Computed values

[PBEsol] single Al atom adsorbed on the bare (-111) surface of monoclinic HfO2 (remark: the same calculation in r2SCAN+rVV10 missed its lab check on barriers): E_d (hopping, easiest direction) = 0.887 eV, E_d (hopping, second easiest direction) = 1.155 eV
[rev-vdW-DF2] AlH(CH3)2 adsorbed on Al-terminated Al3Ta(110) precovered with 8.6 CH3 per nm², 1.4 nm² cell (remark: this method missed its lab check on clean surfaces; an adsorbed state may be short-lived; the layer has a lower arrangement that the search missed; it binds differently on the clean surface): ΔΔE_ads vs. clean surface (positive = weaker binding) = 1.19 eV
[PBEsol] (0001) facet of hexagonal wurtzite ZnO hydroxylated to 5.6 bridging OH sites per nm², band of the bend of OH bonded to three Zn (the lower in wavenumber of 2 such; one mode per cell) at the reacting site before the step O-H* + HfCl4 → O-HfCl3* + HCl, simulation cell of 1.1 nm² (remark: such values missed their lab check in r2SCAN+rVV10; the slab has an unscreened polarization field; less sure, as it couples to atoms that were held): ω_harm = 415 cm-1
[binary-encounter-Bethe (BEB) theory on G0W0 levels//ωB97X-D3(BJ)] gaseous P(vinyl)3, name: trivinylphosphine (remark: not checked against measurements): electron energy E_max at peak ionization cross section = 68 eV
[r2SCAN on r2SCAN+rVV10 geometries] fluorinated anatase TiO2(101), with 5.2 terminal F and 5.2 bridging F per nm², intact adsorbed acetylacetone (enol), coverage 0.86 per nm² (remark: a bond of the surface opens): adsorbate-induced vacuum level shift relative to the adsorbate-free surface = -1.82 eV
[r2SCAN-D4//ωB97X-D3(BJ)] ligand redistribution WO2Cl2(g) + AlH(CH3)2(g) → WH(O)2Cl(g) + Al(CH3)2Cl(g) (remark: not checked against measurements): H(products) − H(reactants) at 298 K = -37.9 kJ mol⁻¹
[r2SCAN+rVV10] W(110) surface with an adatom, added W atom (originally bonded to 4 W) carrying 4 CO, cell area 1.77 nm² (remark: a state may be metastable): W Bader charge = 1.38 e, total net charge on the ligands (Bader) = -4.20 e, outward relaxation of the W atom = 0.25 Å, length of the shortest bond between W and a surface atom = 2.61 Å, number of remaining W–surface bonds = 4
[r2SCAN+rVV10] α-cristobalite SiO2(101) at a hydroxyl coverage of 4.9 nm⁻² (one OH per silanol Si), reaction In-O-H* + TiCl4 → In-O-TiCl3* + HCl (next cycle's ligand exchange; following O-H* + InMe3 → O-InMe2* + CH4 and then O-InMe2* + H2O → O-InMe(OH)* + CH4 and then O-InMe(OH)* + H2O → O-In(OH)2* + CH4; the grafted In is bonded to one O and one OH of the surface), simulation cell of area 1.63 nm² (remark: the starting surface has a lower form): zero-point vibrational energy (ZPVE) correction to the adsorption energy prior to reaction = 0.05 eV
[RPBE//rev-vdW-DF2] TiF2 adsorbed on an aluminum-terminated Al3Ti(110) slab precovered with 10.7 carbon atoms per nm², A = 1.4 nm² (remark: the same calculation in rev-vdW-DF2 missed its lab check on clean surfaces; the surface itself rearranges; the layer rearranges into a lower form than its reference; an adsorbed state may be short-lived; the layer has a lower arrangement that the search missed; may include a further rebuilding of the surface): formation energy w.r.t. Ti(s) + HF(g) + H2(g) = -5.56 eV, ΔΔE_ads vs. clean surface (positive = weaker binding) = -2.27 eV
[rev-vdW-DF2] reaction Rh(MeCp)(chd)* → Rh(cyclo[C(CH2)CHCHCHCH])(chd)* + H* on Rh(211) precovered with 7.9 O per nm², 1.78 nm² cell, chd: 1,3-cyclohexadiene (remark: the layer rearranges into a higher form than its reference, and a lower one may exist): TS C···H distance (bond cleavage) = 1.77 Å, ν‡ (magnitude of the imaginary frequency, fixed slab) = 389 cm-1, q_ads(TS), net Bader charge = 0.32 e, ΔE_ZPE‡ for the forward reaction = -0.08 eV
[HSE06] H interstitial near the interfaces of ZrO2 on SiO2 on Si(001), 2.1 Å into amorphous SiO2 from interface 2, the first SiO2/ZrO2 interface, bonded to 1 O at charge +1 and to 1 Zr at charge -1 (remark: one site in one model): total spin magnetic moment (q = +1) = 0.00 μ_B, shortest bond distance from the H atom, to a neighbouring O, charge state +1 = 0.981 Å, partial charge of the hydrogen atom from intrinsic atomic orbitals, charge state +1 = 0.39 e
[r2SCAN] cubic RhAl [Pm-3m, #221], under uniaxial tension along [110], all other stress components relaxed (remark: past the first instability in r2SCAN): lateral strain in the [001] direction at 10% elongation = -1.8 %, lateral strain in the [001] direction at 12.5% elongation = -2.0 %, lateral strain in the [001] direction at 15% elongation = -2.1 %, lateral strain in the [001] direction at 17.5% elongation = -2.2 %, lateral strain in the [001] direction at 20% elongation = -2.2 %, lateral strain in the [001] direction at 22.5% elongation = -2.2 %
[HSE06] AlN, interstitial H paired with substitutional Y on the Al site, charge 0, spin 1/2, about Cs symmetry, nucleus: N with 4 Al at 1.89 to 1.93 Å and 1 H at 2.04 Å, 2.04 Å from the atom with the most spin, mean of 2 alike (remark: this charge is never the stable one): ¹⁴N HFC principal value A_ii (lowest in magnitude) = 11.4 MHz, ¹⁴N principal hyperfine coupling constant (middle by magnitude) = 11.5 MHz, ¹⁴N HFC tensor principal value of greatest magnitude = 25.6 MHz, core contribution to A_iso(¹⁴N) = -4.33 MHz
[r2SCAN+rVV10] layered hexagonal (held flat) AlN with Mg on 8.33% of the cation sites and Hf on 8.33% of the cation sites, clamped to the wurtzite phase's (0001) plane at -3% biaxial strain, one quasi-random Al40Mg4Hf4N48 cell: volume per cation site = 19.19 Å3, c/a lattice parameter ratio = 1.523, in-plane film stress, averaged over the two in-plane directions (tensile > 0) = -50.8 GPa
[transition-state theory with Eckart tunneling on ωB97M-V//ωB97X-D3(BJ)] gas-phase reaction CoCp(CO)2 + SiH(OSiH3)3 → CoH(CO)2 + Si(OSiH3)3(cyclo[CHCHCHCHCH]), second reactant: a molecular model of a hydride; surface modeled: silica (remark: not checked against measurements; needs a change of spin, so may be far slower; another path, which needs no crossing of spins, may set the rate): log10 of the triplet-channel high-pressure limiting rate coefficient in cm³ molecule⁻¹ s⁻¹ at 100 °C = -33.5, log10 of the triplet-channel high-pressure limiting rate coefficient in cm³ molecule⁻¹ s⁻¹ at 200 °C = -29.6, log10 of the triplet-channel high-pressure limiting rate coefficient in cm³ molecule⁻¹ s⁻¹ at 300 °C = -27.1, log10 of the triplet-channel high-pressure limiting rate coefficient in cm³ molecule⁻¹ s⁻¹ at 400 °C = -25.3
[HSE06] cubic Y2O3, substitutional Si on the Y site paired with substitutional Ge on the Y site, charge +1, spin 1/2, on the Y site with 6 O at a mean 2.28 Å and the Y site with 6 O at a mean 2.28 Å, about C1 symmetry, nucleus: O with 1 Ge at 1.82 Å and 2 Y at 2.24 to 2.30 Å, 1.82 Å from the atom with the most spin (remark: this charge is never the stable one): smallest-magnitude principal value of the ¹⁷O hyperfine tensor = -30.5 MHz, principal component of A(¹⁷O) with the second-largest magnitude = -30.6 MHz, ¹⁷O principal hyperfine coupling constant (largest in magnitude) = -76.6 MHz, core contribution to the ¹⁷O Fermi contact term = 11.9 MHz
[r2SCAN+rVV10] amorphous GeSe2, reaction Ge-Se + H2 → Ge-H + H-Se of one molecule with one Ge-Se bond, at one 2.37 Å bond picked as typical, with the attacked Ge bonded to 4 Se, and the leaving Se to 2 Ge at an angle of 98° to the bond, before the molecule comes (remark: a learned potential made the glass): Bader charge on the attacked Ge atom = 0.99 e, Bader charge q(Se) of the leaving atom = -0.49 e
[r2SCAN with semicore states] amorphous Ga-Zn oxide (Ga:Zn = 1:2), Zn atom (bonded to 4 O at 1.95 to 2.12 Å), defect-free, quenched sample 4 (remark: such values missed their lab check; a learned potential made the glass): ⁶⁷Zn quadrupolar coupling constant C_Q = 31.4 MHz
[TASK] an In vacancy with added 2 H near the interface of amorphous HfO2 on amorphous In2O3, 3.0 Å into the amorphous In2O3 from interface 1 (remark: one site in one model; the glass itself may hold the carrier; includes a wider rearrangement of the stack; the same calculation in HSE06 missed its lab check): (+5/+1) charge transition level above the VBM of amorphous In2O3 = 0.00 eV, (+3/+1) charge transition level above the VBM of amorphous In2O3 = 0.07 eV, (+1/-1) charge transition level above the VBM of amorphous In2O3 = 1.29 eV
[r2SCAN+rVV10] Ca and Zr co-doped wurtzite GaN (8.33% and 8.33% of cation sites, respectively), ε = 0% (biaxial), (0001) film, Ga40Ca4Zr4N48 SQS supercell, collective wurtzite-to-wurtzite inversion via the layered-hexagonal geometry: mean anion displacement between the two polarization states, relative to the cations = 1.236 Å, effective anion charge averaged over the switching path = -3.00 e
[DD-r2SCAN] Si, Te substitutional paired with a Sb substitutional, spin magnetic moments of 0 and 1 μB in charge states +1 and 0, respectively (remark: it has rearranged away from the named sites; depends on the cell's size; such barriers missed their lab check, and real ones can be far lower): Marcus activation energy for electron capture by the defect in charge state +1 = 0.09 eV
[HSE06 on r2SCAN+rVV10 geometries] tetragonal (P42/nmc) Hf0.5Zr0.5O2 with Ba on 3.12% of the cation sites and compensating vacancies on 1.56% of the O sites, clamped to the polar phase's (111) plane at -3% biaxial strain, in its own lowest orientation, one quasi-random Zr16Hf15BaO63 cell (remark: the same calculation in r2SCAN+rVV10 missed its lab check; the tetragonal cell is distorted, and is tetragonal only on average): relative energy with respect to the ferroelectric Pca2_1 film = -47.5 meV per formula unit
[ωB97M-V without VV10//ωB97X-D3(BJ)] gaseous Co(CO)2(NO)(thf), name: dicarbonyl(nitrosyl)(tetrahydrofuran)cobalt (remark: spin-contaminated): electric dipole moment = 5.62 D
[transition-state theory on rev-vdW-DF2//r2SCAN+rVV10] H-covered 3C-SiC(001)-2×1, reaction SiHCl(g) + H* → SiH2Cl* (insertion in a surface bond) at a surface Si atom, 1.52 nm² cell (remark: not checked against measurements): common logarithm of the barrier-crossing frequency per free site, in s⁻¹, from the gas at 1 Torr and 1100 °C = 3.1, common logarithm of the barrier-crossing frequency per free site, in s⁻¹, from the gas at 1 Torr and 1350 °C = 3.0, common logarithm of the barrier-crossing frequency per free site, in s⁻¹, from the gas at 1 Torr and 1600 °C = 2.9, log10(k/s⁻¹) from the adsorbed state at 1100 °C = 12.1, log10(k/s⁻¹) from the adsorbed state at 1350 °C = 12.2, log10(k/s⁻¹) from the adsorbed state at 1600 °C = 12.2
[r2SCAN] amorphous In-Ga-Zn-O (In:Ga:Zn = 3:1:1), In atom (bonded to 4 O and 1 H; to 5 O without the defect; 1.88 Å from the defect) at interstitial H (charge -1; as H on metal; nearest metals Ga at 1.8 Å, In at 1.9 Å, Zn at 3.0 Å, In at 3.4 Å and In at 3.4 Å) (remark: not checked against measurements; a learned potential made the glass; usually not the lowest form at this charge; without the cell's charged background, about 0.2 eV higher per unit of positive charge; with the core hole its sign may differ): In 1s binding energy shift in the initial-state approximation, relative to the In mean in the pristine film = 0.15 eV, initial-state In 1s core-level shift (CLS) from the same atom's binding energy in the pristine structure = -0.16 eV
[rev-vdW-DF2] formation of HCO* and OH* from HCOOH* on molybdenum (110) precovered with (CH3)3CN at an areal density of 1.7 × 10¹⁴ cm⁻², A = 1.75 nm² (remark: this method missed its lab check on clean surfaces' barriers): activation energy from the adsorbed reactant = 0.27 eV, reverse E_a relative to isolated adsorbed products = 1.79 eV
[HSE06-D3(BJ)//r2SCAN+rVV10 with a ωB97M-V cluster correction] Ge(100)-(2×1), with one OH and one H on each dimer, and every OH on the same side of the row, etch step (*Ge)2(*GeH)Ge(OH) + H2O(g) → (*Ge)(*GeH)Ge(OH)2 + *GeH (H2O breaking the Ge-Ge back bond), at the Ge that starts bonded to O at 1.80, Ge at 2.44, Ge at 2.45 and Ge at 2.52 Å, whose 2.45 Å bond breaks, 1.28 nm² cell (remark: not checked against measurements): reactant adsorption energy (negative if bound) = -0.65 eV, ΔE (separated reactants → product) = 0.28 eV
[r2SCAN on HSE06 geometries] zircon-type HfSiO4, substitutional Y on the Hf site paired with a Si antisite on the Hf site, charge 0, spin 1/2, about Cs symmetry, nucleus: Hf with 8 O at 2.11 to 2.29 Å, 4.64 Å from the atom with the most spin (remark: a lower, rearranged state exists): ∫(ρ↑ − ρ↓) dV over the atom's Voronoi cell = -0.001 electrons
[r2SCAN on HSE06 geometries] ordered Hf0.5Zr0.5O2 [Pc, #7], substitutional Sc on the Hf site paired with substitutional La on the Hf site, polar orthorhombic polymorph, (001) planes occupied alternately by hafnium and zirconium, defect with net charge -1, electron spin 1/2 and symmetry close to C1 (remark: this charge is never the stable one): summed spin population Σρ(Hf) = -0.01 electrons, summed spin population Σρ(La) = 0.03 electrons, summed spin population Σρ(O) = 0.99 electrons, summed spin population Σρ(Sc) = -0.01 electrons, summed spin population Σρ(Zr) = -0.01 electrons
[r2SCAN+rVV10] unsupported (100) thin film of β-phase (C2/m) Ga2O3 with a thickness of 6 cation layers, indexing cell 12.2 × 3.0 × 5.8 Å, surface cell 2×1, H2O coverage per face: 5 per 35 Å² (remark: not checked against measurements; some molecules are loosely bound and turn easily; sensitive to the arrangement of H): mean Bader charge of H2O bound to no cations (at the face with the higher vacuum level) = 0.00 e, mean bond length of H2O with 1 nearest-neighbour cation at the face of higher vacuum energy = 2.04 Å, average net Bader charge of H2O with 1 cation neighbor at the higher-vacuum-level surface = 0.01 e
[r2SCAN] hexagonal V2AlC [P6_3/mmc, #194], La diffusing by the vacancy mechanism, on the Al sublattice, in a pair with one Al vacancy (remark: this method missed its lab check; may not be converged with the cell's size): E_a for diffusion at constant c_v = -0.03 eV
[r2SCAN] N3≡Ga• + SH near the polar-face Si3N4/GaN interface, 0.6 Å into the GaN from its (0001) gallium-face interface with Si3N4 (interface 1) (remark: one site in one model; a metastable level in HSE06; the glass itself may hold the carrier; a lower structure may be missing; the passivant also bonds to other atoms; a nearby site is lower; a lower state of another sort isn't counted; its depth differs with its charge; the same calculation in HSE06 missed its lab check): (+2/+1) charge transition level above the VBM of GaN = 0.51 eV